First-principles data

PBE predicts that Mg2ZnO3 (space group P-3m1) has a lattice constant a of 3.028 Å, a lattice constant c of 7.394 Å, a density of 4.581 g/cm³, a mean distance to the nearest neighbour of 2.128 Å, a shortest distance from Zn to its first shell of neighbours of 2.167 Å and a longest distance from Zn to its first shell of neighbours of 2.167 Å.